RuMo (Pm-3m)
functional: vdW-DF-cx
average volume per atom: 14.8 Å^3/atom

ordered In0.5Ga0.5N (R-3m), (10-10) in-plane biaxial strain of -0.8%
functional: DFT (PBEsol)
remark: doubtful
mean high-frequency relative permittivity: 9.429
mean long-wavelength refractive index: 3.071

MnSbO2I (P21/m)
functional: PBEsol+SOC
remark: not the ground state
calculated band gap: 1.21 eV

ordered K0.5Na0.5AlSi (P4mm)
functional: PET-OMat-S (machine-learned potential)
bulk modulus: 27 GPa

TaTi2C3 (P-3m1)
functional: PET-OMat-S (machine-learned potential)
formation energy per atom: -0.84 eV/atom

Mg2AlBiO6 (R3)
functional: r2SCAN meta-GGA
formation energy per atom: -2.32 eV/atom

Cu4ZrS4 (I-42m)
functional: DFT-LDA
me*: 0.59 m_e

Cd3Pt (P4/mmm)
functional: r2SCAN meta-GGA
remark: doubtful: two programs disagree under PBEsol
average Grüneisen parameter at 300 K: 2.818

Al4CO4 (Cmc21), [001] axis strained uniaxially by +0.75%
functional: CHGNet 0.3.0 (machine-learned potential)
lowest q = 0 optical phonon frequency ν_opt (minus sign if imaginary): 114.2 cm⁻¹

Ti3Te5Se (R3)
functional: optB88-vdW
remark: without LO-TO splitting
highest-frequency Γ mode without LO–TO splitting: 259 cm⁻¹

Al2CoY (Cmcm), lattice parameters set to YCoIn2 values
functional: SG4
electronic DOS in a window of about ±0.2 eV centered on the Fermi energy: 0.680 states/eV per atom

CuNiTe (F-43m), (001) in-plane biaxial strain of -3%
functional: r2SCAN meta-GGA
lowest q = 0 optical phonon frequency ν_opt (minus sign if imaginary): 102.0 cm⁻¹